Calculated properties

[hybrid DFT (HSE06)] β-Si₃N₄ (space group P6₃/m, no. 176), hafnium dopant on a silicon site paired with a magnesium dopant on a silicon site, charge -1, spin 1/2, about Cs symmetry, nucleus: N with 1 Si at 1.69 Å, 1 Hf at 1.98 Å and 1 Mg at 2.01 Å, with the most spin: principal component of A(¹⁴N) with the smallest absolute value = -16.0 MHz, ¹⁴N HFC principal value A_ii (second largest in magnitude) = -16.9 MHz, largest-magnitude principal value of the ¹⁴N hyperfine tensor = 87.7 MHz, core contribution to A_iso(¹⁴N) = -34.4 MHz
[r²SCAN+rVV10] polar orthorhombic (Pca21) ZrO2 with Sc on 6.25% of the cation sites and Mo on 3.12% of the cation sites, stress-free, one quasi-random Zr29Sc2MoO64 cell, lowest unconstrained path found for polarization reversal in 32 formula units (remark: not checked against measurements): polarization switching barrier = 30.2 meV per formula unit
[DFT (r2SCAN)] In2O3 (Ia-3) with Cl on 1.04% of the O sites (4.8×10²⁰ cm⁻³), periodic array of neutral dopants, at the undoped r2SCAN lattice, no spin-orbit coupling (remark: not checked against measurements): host-core-aligned shift of the valence band maximum (VBM) with doping = -0.016 eV, unfolded weight at the valence band edge E_v = 98 %, Cl share of the VB edge = 0.1 %, change in CBM energy due to doping, with the host atom cores as reference = -0.010 eV, spectral weight retained by the conduction band edge = 99 %, proportion of the CBM wavefunction residing on Cl = 0.4 %
[optB88-vdW//rev-vdW-DF2] the reaction SiH(CH3)3* → Si(CH3)3* + H* on Mo(110) precovered with 2.9 (CH3)3CN per nm², 1.75 nm² cell (remark: the same calculation in rev-vdW-DF2 missed its lab check on clean surfaces' barriers; the clean surface's value is doubtful; the saddle is mainly another motion than the bond's breaking; the clean surface's cell may differ in width): transition-state energy relative to that on the clean surface, both referenced to the gas phase = 0.37 eV
[rev-vdW-DF2] the reaction Si2H6* → 2 SiH3* on Si-terminated NiSi2(111) precovered with 15.6 Ni per nm², 1.15 nm² cell (remark: not checked against measurements; the surface itself rearranges; an adsorbate has partly split): Δ_rE for separately adsorbed species = -0.95 eV
[r²SCAN ΔSCF] metal-insulator-metal structure with Pt(111) electrodes and an amorphous Al₂O₃ dielectric, O atom (bonded to 3 Al at 1.84 to 2.27 Å and 1 Pt at 2.12 Å; 2.5 Å into the amorphous Al2O3 from the electrode's outer plane) in a stack (remark: atoms' shifts narrowly missed their lab check; one small model of the interface; the oxide's binding energies are probably too high): O 1s BE (vs. E_F, calibrated to one measured line) = 529.51 eV
[PBEsol ΔSCF on r²SCAN+rVV10 geometries] hydroxylated α-cristobalite SiO₂(101) (single silanols, 4.9 OH/nm²), N atom (in a molecule with no bond to the surface; bonded to 2 C and Si; accepting an H bond from O; one of 2 alike) of intact adsorbed SiH2(NMe2)2, coverage 0.61 per nm² (remark: its lab check passed, but had no case like this): N 1s core-level binding energy (CLBE, from the surface's pre-adsorption vacuum level, aligned to one measured peak) = 404.82 eV
[r²SCAN+rVV10] hydroxylated wurtzite ZnO(0001) with a bridging OH density of 5.6 × 10¹⁴ cm⁻², surface Zn atom (bonded to 3 O, and to C of the adsorbate; 1.1 Å below the adsorbate-free surface's top heavy atom) beside intact adsorbed C2H4, coverage 0.92 per nm² (remark: the slab has an unscreened polarization field; a bond of the surface opens): d_min(Zn–O) = 2.01 Å, maximum bond distance r_max(Zn–O) = 2.03 Å, bond length between surface Zn and adsorbate C = 2.01 Å
[hybrid DFT (HSE06)] interstitial C near the interface of nitrided SiO2 on the polar faces of 4H-SiC, 5.4 Å into the 4H-SiC from interface 2, the C face, (000-1), of 4H-SiC against nitrided SiO2, bonded to 1 C + 2 Si at charge +2, bonded to 4 Si at charge -2 (remark: one site in one model; this method missed its lab check): C-13 isotropic hyperfine constant (A_iso) on the maximum-spin atom, charge state 0 = 18.0 MHz
[rev-vdW-DF2//r²SCAN+rVV10] CF₂ on GaN(10-10) with every top Ga capped by one NH₂ and every top N capped by one H, coverage 1.01 per nm², reacted: CH2NF2 (with NH2 from the surface, on Ga) (remark: not checked against measurements; other products may be lower): reactive adsorption energy relative to the gas-phase molecule (negative = exothermic) = -2.20 eV
[RPBE//rev-vdW-DF2] CHCHCHCHCHCCHCH adsorbed on Al/Cu-terminated η2-CuAl(001) (axes b < c < a) (remark: the same calculation in rev-vdW-DF2 missed its lab check): E_f (vs. CH₄(g), H₂(g)) = 11.42 eV
[ωB97M-V//r²SCAN+rVV10] GaAs (111)B (clean, 2x2 reconstruction), reaction Ga(C2H5)3(g) → Ga(C2H5)2* + C2H5* (dissociative adsorption) at two atoms of one trimer (bare As and bare As), 1.66 nm² cell (remark: r2SCAN+rVV10 missed its lab check on barriers; other bonds change too): activation energy for the back reaction = 0.93 eV
[harmonic transition-state theory on RPBE//rev-vdW-DF2] the reaction Rh(acac)(CO)2* → Rh(acac)(CO)* + CO* on Rh(111) precovered with 3.8 CO per nm², 1.57 nm² cell, acac: acetylacetonate (remark: may be too fast, as any rise to the separated fragments isn't counted): lg(k_fwd/s⁻¹) at 200 °C = 10.9, lg(k_fwd/s⁻¹) at 300 °C = 11.2, lg(k_fwd/s⁻¹) at 400 °C = 11.5, log₁₀ of the reaction probability per gas-surface collision at 300 °C, without blocking by the layer = -3.3
[HSE06 on r²SCAN geometries] amorphous In-Zn-O with In:Zn = 1:2, O atom (bonded to 2 In and 2 Zn at 1.98 to 2.21 Å), defect-free, quenched sample 6 (remark: such values missed their lab check; a learned potential made the glass; the sign means little, as η is near 1): ¹⁷O quadrupole coupling C_Q (eQV_zz/h) = 2.94 MHz
[DFT (r2SCAN)] an extra Cl atom in amorphous Ir45Ta55, in one cell, at the highest saddle of the easiest endless path, with nearby atoms Ir 2.27, Ta 2.31, Ta 2.34, Ta 2.40, Ta 2.49, Ta 2.90 Å away, without zero-point energy (remark: not checked against measurements; for H in metallic glasses such barriers are mostly above the measured ones; a learned potential made the glass): per-atom activation energy of the permeation coefficient with Cl₂ gas as the reference state = 3.55 eV
[DFT (r2SCAN)] Ru2Al3 (space group I4/mmm), Be on Al's site, the lowest of the inequivalent sites (remark: not checked against measurements): Be impurity formation energy, referenced to bulk Be and bulk Al = 0.97 eV
[hybrid DFT (HSE06)] ZrHfO₄ (space group Pc, no. 7), cobalt dopant on a hafnium site, polar orthorhombic phase, Hf and Zr in alternate (001) planes, charge 0, spin 5/2, about C1 symmetry, nucleus: Hf with 7 O at 2.01 to 2.35 Å, 3.97 Å from the atom with the most spin (remark: hardly checked against measurements for such a metal; a lower, rearranged state exists; the isotropic part lacks core polarization): ¹⁷⁷Hf HFC principal value A_ii (lowest in magnitude) = -2.21 MHz, intermediate-magnitude principal value of the ¹⁷⁷Hf hyperfine tensor = -2.27 MHz, principal component of A(¹⁷⁷Hf) with the largest absolute value = -2.37 MHz
[r²SCAN+rVV10] glassy GeO₂, reaction Ge-O + HCl → Ge-Cl + H-O of one molecule with one Ge-O bond, at one 1.74 Å bond picked as typical, with the attacked Ge bonded to 4 O, and the leaving O to 2 Ge at an angle of 127° to the bond (remark: a learned potential made the glass; other bonds change too; rough, as the saddle's unstable mode wasn't resolved; the attacked bond doesn't fully break; a higher saddle may lie on the way): zero-point energy correction to the transition-state energy relative to the free gas and the empty glass = 0.14 eV
[harmonic transition-state theory on optB88-vdW//rev-vdW-DF2] the reaction CH3CH2I* → C2H5* + I* on Ru(0001) precovered with 1.3 PhEt per nm², 1.59 nm² cell, PhEt: ethylbenzene (remark: the same calculation in rev-vdW-DF2 missed its lab check on clean surfaces' barriers; any barrier to entering the layer is left out): log₁₀ of the reaction probability per gas-surface collision at 300 °C, without blocking by the layer = 0.0
[LAK on r²SCAN geometries] GaP:Te (F-43m, N_Te = 3.9×10²⁰ cm⁻³, 1.56% of P sites), periodic array of neutral dopants, at the undoped r2SCAN lattice, no spin-orbit coupling (remark: the same calculation in HSE06 missed its lab check): calculated band gap change of the undoped host at the same electron concentration in a jellium background = 0.001 eV
[G0W0@ωB97X-D3(BJ)//ωB97X-D3(BJ)] gaseous SbCl3(NH3), name: amminetrichloroantimony (remark: not checked against measurements): E_B of occupied level 2 (numbered from the HOMO, degenerate levels grouped) = 11.0 eV, E_B of occupied level 3 (numbered from the HOMO, degenerate levels grouped) = 11.5 eV, E_B of occupied level 4 (numbered from the HOMO, degenerate levels grouped) = 11.6 eV, E_B of occupied level 5 (numbered from the HOMO, degenerate levels grouped) = 11.9 eV, E_B of occupied level 6 (numbered from the HOMO, degenerate levels grouped) = 12.9 eV, E_B of occupied level 7 (numbered from the HOMO, degenerate levels grouped) = 13.6 eV
[BEEF-vdW + harmonic transition-state theory on rescaled rev-vdW-DF2 geometries and vibrations] outward diffusion of H at the Si/Ti-terminated TiSi(210) surface, axes b < c < a, the most weakly bound atom of an adsorbed layer of 10.3 H atoms/nm² (10 per cell), with the others left on the surface, from its most stable site up to 2.15 Å deep to that on the surface, no tunneling (remark: not checked against measurements; the saddle leads to a state with another adatom moved): log₁₀ k (T = 200 °C, k in s⁻¹) = 6.7, log₁₀ k (T = 300 °C, k in s⁻¹) = 7.8, log₁₀ k (T = 400 °C, k in s⁻¹) = 8.6
[PBEsol + Landauer transport] substitutional Al (Ni site) at the (111) twin boundary of NiSi in the MnP structure, 2.63 solute atoms per nm² (remark: the same calculation in r2SCAN missed its lab check on pure metals' clean boundaries; the solute changed the boundary's structure; may not be converged): ΔRA relative to the clean boundary = -0.19 fΩ m², specific resistance = 1.28 fΩ m², mean electron reflectance = 44.3 %, area-normalised Landauer conductance, G/A = 0.3459 ×10¹⁵ S/m²
[DFT (r2SCAN)] MoN (space group Pnma, no. 62), vacancy-mediated tin diffusion, on Mo's site, paired with a vacancy of Mo, axes b < c < a (remark: not checked against measurements; the perfect host can distort, which makes this less sure; a structure wasn't relaxed in its final electronic state; activation energies built on it missed their lab check): energy barrier for migration parallel to [010] = 2.99 eV, in-plane (100) migration barrier, upper bound = 3.62 eV, upper bound on the migration barrier for three-dimensional diffusion = 3.65 eV, maximum saddle-point energy of the dopant-moving jumps, with the lowest dopant–vacancy pair as zero = 0.66 eV